DFT results

Within DFT (r2SCAN), an O atom (bonded to 2 In and 2 Zn; 3.11 Å from the defect) at an O vacancy holding one H (charge +1; as H on metal; the missing O was bonded to 3 In and 1 Zn; nearest metals In at 2.1 Å, In at 2.3 Å, In at 2.4 Å, Zn at 2.4 Å and Zn at 3.0 Å) in amorphous InGaZnO4 (remark: such values missed their lab check; a learned potential made the glass) is found to have a quadrupole coupling C_Q of ¹⁷O of 4.03 MHz and a field-gradient asymmetry η of 0.70.